DFT results

Compound & Symmetry & System & Theory & Remark & Hole mass (harmonic mean over directions) [m_e] \\
\hline
MgZnO2 & P3m1 & +1.5% uniaxial strain along [11-20] & rSCAN & doubtful & 0.872 \\
tetragonal Rb2TeO2F4 & #87 & - & r2SCAN & doubtful & 6.016 \\
orthorhombic CsMg2Cd2As3 & #47 & - & rSCAN & - & 0.333 \\
monoclinic Pb3SeOI2 & #8 & - & PBEsol & doubtful & 0.471 \\